Calculated properties

Mg3NSb (Pm-3m), -1.6% biaxial strain in the (001) plane; r2SCAN; density: 4.333 g/cm³; average nearest-neighbor distance: 2.324 Å; distance from antimony to the closest atom in its first coordination shell: 3.020 Å; largest Sb–ligand distance in the first coordination shell: 3.061 Å; strain component in the direction normal to (001): 1.061 %
AuAl$_{4}$Si (#123); PBEsol (remark: doubtful; without LO-TO splitting); top zone-centre optical mode: 393 1/cm
HfThBr8 (No. 119), on the lattice of HfThCl8; HSE06; theoretical E$_{g}$^dir: 3.668 eV
Si2CGe (P3m1), +2.4% biaxial strain in the (0001) plane; HSE06; DOS within ~0.2 eV of E$_{F}$: 0.104 states/eV per atom
NaNiO$_{2}$ (#14), +1.5% shear strain between [100] and [010]; PBEsol; net magnetic moment μ: 0.25 Bohr magnetons per atom
Cu$_{2}$SiSe$_{2}$Te (#44); PBEsol; bulk elastic modulus: 71 GPa
CdHgSTe (#25), -0.8% biaxial strain in the (001) plane; Stillinger-Weber (force field) (remark: without LO-TO splitting); top zone-centre optical mode: 368 1/cm
MgNbPt2 (P4/mmm); PBEsol (remark: without LO-TO splitting); top zone-centre optical mode: 298 1/cm
WNiB (Cmcm); HSE06 (remark: doubtful: it includes the strain energy of another functional's geometry); ΔH$_{f}$: -0.26 eV/atom
ScZr4Mg (Cmmm); HSE06; volume: 23.7 Å3/atom
CdO (#225), -0.8% uniaxial strain along [001]; PBEsol; DOS within ~0.2 eV of E$_{F}$: 0.211 states/eV per atom; mean carrier speed at the Fermi energy: 2.304 10⁵ m/s; E(ε) − E(0): 0.362 meV per atom; stress along the uniaxial loading direction (positive for tension): -1.135 GPa
SrGaInS4 (P4/nbm); PBEsol; wavenumber of the lowest-lying optical phonon at the Brillouin zone centre (negative if imaginary): 52.15 1/cm; ⟨ε$_{∞}$⟩: 5.858; n$_{avg}$ (long-wavelength limit, mean over directions): 2.420; birefringence (n$_{e}$ − n$_{o}$): 0.317
Hg$_{3}$In$_{3}$As$_{2}$PSe$_{3}$ (#8); AM05; volume: 28.6 Å3/atom
Al$_{5}$N$_{2}$P$_{3}$ (#160); GW (G0W0 from r2SCAN); theoretical E$_{g}$^dir: 1.179 eV
chalcopyrite AgGaS$_{2}$ (#122), +1.2% uniaxial strain along [110]; MACE-MPA-0 (machine-learned potential); wavenumber of the lowest-lying optical phonon at the Brillouin zone centre (negative if imaginary): 41.80 1/cm
Ba$_{2}$SbZnN (#123); PBEsol+SOC; theoretical energy gap: 0.00 eV